DFT-r2SCAN predicts that Cu3Pt2Na in P6/mmm, #191 has a formation energy of -0.11 eV per atom.
DFT-r2SCAN gives Au7P10I in P-31m a formation energy of -0.19 eV per atom.
r²SCAN+rVV10 gives PdKI4 in Pmmm, #47 a formation energy of -0.55 eV per atom.
r²SCAN+rVV10 gives Pt4Se3Br2 in C2/c, #15 a formation energy of -0.31 eV per atom.
DFT-r2SCAN gives ScFeB4 in Pbam a formation energy of -0.64 eV per atom.
DFT-PBE predicts that PbGeS3 in P21/c, #14 has a formation energy of -0.45 eV per atom.
DFT-PBE gives Bi2Ba4S in I-42d, #122 a formation energy of -1.24 eV per atom.
DFT-r2SCAN gives CaMg5P4 in P-3m1 a formation energy of -0.96 eV per atom.
r²SCAN+rVV10 gives ThCa2I6 in P-3m1, #164 a formation energy of -1.61 eV per atom.
r²SCAN+U+rVV10 predicts that V8O7F2 in R-3m, #166 has a formation energy of -2.27 eV per atom.
r²SCAN+rVV10 predicts that VLaF6 in R-3, #148 has a formation energy of -3.88 eV per atom.
DFT-PBE gives Ta2CaO6 in C2/m, #12 a formation energy of -2.99 eV per atom.
DFT-r2SCAN gives Ir5CoSc2B2 in P4/mbm, #127 a formation energy of -0.75 eV per atom.
Experiment gives TlS (I4/mcm) a formation enthalpy of -52.72 kJ/mol (298 K). optB86b-vdW gives tetragonal TlS in I4/mcm a formation energy of -0.25 eV per atom.
r²SCAN+U predicts that Fe2OF3 in Amm2, #38 has a formation energy of -2.30 eV per atom.
DFT-PBE gives MnC2O5 in C2, #5 a formation energy of -1.31 eV per atom.
r²SCAN+U gives Mn2LiOF3 in I4mm, #107 a formation energy of -2.61 eV per atom.
DFT-r2SCAN gives CuRbF6 in R-3m, #166 a formation energy of -1.63 eV per atom.
DFT-r2SCAN predicts that GaPt2Mn5 in I4/mmm, #139 has a formation energy of -0.50 eV per atom.
DFT-r2SCAN gives Ti2SrO2F4 in I4/mmm, #139 a formation energy of -3.69 eV per atom.
DFT-r2SCAN predicts that RbCuF4 in Cmcm has a formation energy of -2.16 eV per atom.
DFT-r2SCAN predicts that OsTa in P4/mmm, #123 has a formation energy of -0.30 eV per atom.
r²SCAN+rVV10 gives TlKBr2 in R-3m, #166 a formation energy of -1.45 eV per atom.
r²SCAN+rVV10 predicts that WVKBr6 in P312, #149 has a formation energy of -1.04 eV per atom.
In experiments on BeO (P63mc), the formation enthalpy is -610.9 kJ/mol (298 K). DFT-HSE06 gives BeO in Cmc21 a formation energy of -2.83 eV per atom.
r²SCAN+rVV10 predicts that RuNaTeO6 in P2/c, #13 has a formation energy of -1.27 eV per atom.
r²SCANh gives Mn2Na2Cl7 in C2/m, #12 a formation energy of -1.69 eV per atom.
DFT-r2SCAN gives Ca3IrPd2In3 in P-62m (no spin) a formation energy of -0.69 eV per atom.
r²SCAN+rVV10 predicts that RuLa2I2 in R-3m, #166 has a formation energy of -1.00 eV per atom.
DFT-r2SCAN predicts that Co3Mn3BP2 in P-62m, #189 has a formation energy of -0.51 eV per atom.
Experiment gives AlLiO2 (phase not stated) a formation enthalpy of -284.5 kcal/mol. DFT-r2SCAN gives AlLiO2 in I-42d, #122 a formation energy of -2.94 eV per atom.
r²SCAN+rVV10 gives OsCsCl6 in R-3, #148 a formation energy of -1.19 eV per atom.